Crystal & Symmetry & Case & Functional & Remark & Result \\
\hline
β-ZrSi & Cmcm, No. 63 & - & AM05 & doubtful & mean Fermi velocity ⟨vF⟩ 4.934 10⁵ m/s \\
Al3Ba & Pmmm, No. 47 & - & DFT (r2SCAN) & doubtful & mean Fermi velocity ⟨vF⟩ 8.179 10⁵ m/s \\
InPd3 & Pm-3m, No. 221 & - & DFT-PBEsol & doubtful & mean Fermi velocity ⟨vF⟩ 3.515 10⁵ m/s \\
Ba3Ca & P4/mmm & - & DFT (r2SCAN) & doubtful & mean Fermi velocity ⟨vF⟩ 1.968 10⁵ m/s; ħω_p (directional average) 1.900 eV; in-plane Drude plasma frequency 1.901 eV; directionally averaged resistivity–mean free path product 33.33 10⁻¹⁶ Ω m² \\
AgPdMg2 & P4/mmm, No. 123 & - & DFT-PBEsol & doubtful & mean Fermi velocity ⟨vF⟩ 9.081 10⁵ m/s \\
ordered AuMg0.5Zn0.5 & P4/mmm, No. 123 & in the Au2AgZn lattice & SOGGA & doubtful & mean Fermi velocity ⟨vF⟩ 11.33 10⁵ m/s \\
Ru2TaZr & P4/mmm, No. 123 & - & DFT-PBEsol & doubtful & mean Fermi velocity ⟨vF⟩ 3.400 10⁵ m/s \\
Ga2CdZr & P4/mmm, No. 123 & - & r²SCAN+SOC & doubtful & mean Fermi velocity ⟨vF⟩ 7.955 10⁵ m/s \\
IrTaGe & P-6m2, No. 187 & - & HISS+SOC & doubtful & mean Fermi velocity ⟨vF⟩ 5.787 10⁵ m/s \\
ordered Ga0.75Al0.25 & Pm-3m, No. 221 & - & DFT (LDA) & doubtful & mean Fermi velocity ⟨vF⟩ 11.70 10⁵ m/s \\
AuPd3 & Pmm2, No. 25 & - & optB88-vdW & doubtful & mean Fermi velocity ⟨vF⟩ 2.122 10⁵ m/s \\
IrPdHf2 & Fm-3m, No. 225 & in the Hf2MnIr lattice & r²SCAN+rVV10 & doubtful & mean Fermi velocity ⟨vF⟩ 5.395 10⁵ m/s \\
BiIn & P4/nmm, No. 129 & (001) plane strained biaxially by +2.4% & DFT-PBEsol & - & mean Fermi velocity ⟨vF⟩ 6.831 10⁵ m/s; average in-plane normal stress (+ tensile, − compressive) 1.143 GPa \\
GaAgAu2 & I4/mmm, No. 139 & in the Pt2AgGa lattice & DFT (LDA) & doubtful & mean Fermi velocity ⟨vF⟩ 11.43 10⁵ m/s \\
AlZn3 & C2/m, No. 12 & (010) plane strained biaxially by +2% & HISS & doubtful & mean Fermi velocity ⟨vF⟩ 14.55 10⁵ m/s \\
SnCuMg2 & P4/mmm, No. 123 & in the Mg2AuSn lattice & vdW-DF3-opt2 & doubtful & mean Fermi velocity ⟨vF⟩ 9.762 10⁵ m/s \\
ZnScMg2 & P4mm, No. 99 & - & DFT-PBEsol & doubtful & mean Fermi velocity ⟨vF⟩ 3.917 10⁵ m/s \\
ZnCd2 & C2/m, No. 12 & - & optB86b-vdW & doubtful & mean Fermi velocity ⟨vF⟩ 12.99 10⁵ m/s \\
Cu3Au-type CdPt3 & - & - & SG4 & doubtful & mean Fermi velocity ⟨vF⟩ 3.961 10⁵ m/s \\
NiRuSc2 & P4/mmm, No. 123 & - & DFT-PBEsol & doubtful & mean Fermi velocity ⟨vF⟩ 3.862 10⁵ m/s \\
Au3Ni & P4/mmm, No. 123 & - & DFT (r2SCAN) & doubtful & mean Fermi velocity ⟨vF⟩ 4.597 10⁵ m/s \\
Sn2AuZr & P4/mmm, No. 123 & in the ZrAuGe2 lattice & DFT (LDA) & doubtful & mean Fermi velocity ⟨vF⟩ 5.330 10⁵ m/s \\
Pt2AgZn & P4/mmm & at 6 GPa & DFT (r2SCAN) & doubtful & mean Fermi velocity ⟨vF⟩ 10.20 10⁵ m/s \\
GaPtCaBa & R3m, No. 160 & - & TM & doubtful & mean Fermi velocity ⟨vF⟩ 3.050 10⁵ m/s \\